Calculated properties

With r2SCAN, against HSE06's band edges, we obtain for Ti on Ge's site in pyrite-type GeN2 [Pa-3] an energy of the defect's acceptor level (E_VBM = 0) of 2.06 eV and a depth of the defect's deepest level from the nearer band edge of 1.80 eV.
With r2SCAN, against HSE06's band edges, we obtain for a native Mo interstitial (Moᵢ) in β-magnesium molybdate an energy of the defect's acceptor level (E_VBM = 0) of 4.67 eV and a depth of the defect's deepest level from the nearer band edge of 2.45 eV.